DFT results

We ran PBEsol on EuScZn₄ (Pmmm) and found that its total magnetic moment per atom is 1.16 μ_B/atom.
When Zn4SSe3 (P3m1) (-0.5% biaxial strain in the (0001) plane) is calculated with PBEsol (remark: without LO-TO splitting), the top zone-centre optical mode is 315 cm^-1.
When rhombohedral BiAlO₃ (+6.75% shear strain between [1-100] and [11-20]) is calculated with r2SCAN, the lowest Γ-point phonon frequency excluding acoustic modes (imaginary reported as negative) is 69.96 cm^-1, the ε∞ (isotropic average) is 5.458 and the isotropically averaged refractive index n(λ → ∞) is 2.336.
When L12 Mn₃Ge (Pm3̄m) is calculated with LDA, the total magnetic moment per atom is 1.18 μ_B/atom. When Mn3Ge (D0_22, I4/mmm) is measured, the saturation moment per atom is 0.23 μB (298 K, composition Mn3.4Ge).
When LiAuP₂ (Cm) is calculated with PBEsol, the a is 10.46 Å, the b lattice parameter is 3.219 Å, the c is 4.640 Å, the calculated density is 6.098 g/cc, the average nearest-neighbor distance ⟨dNN⟩ is 2.314 Å and the lattice angle β of the conventional cell is 112.0 degrees.
We ran r2SCAN on MoZr₂TiN₄ (Cmmm) (remark: doubtful: the k-mesh, or the interpolation on it, may be too coarse) and found that its a is 6.306 Å, its b lattice parameter is 8.879 Å and its c is 3.133 Å.
When Hf₂Ag (I4/mmm) (on the lattice of Ti2Ag) is calculated with BEEF-vdW, the DOS within ~0.2 eV of EF is 0.672 states/eV per atom and the average Fermi velocity is 4.279 10⁵ m/s.
We ran MACE-MPA-0 (machine-learned potential) on PdPt₃Ni₄Ge₂Si₂ (I4mm) and found that its volume is 13.4 Å³/atom.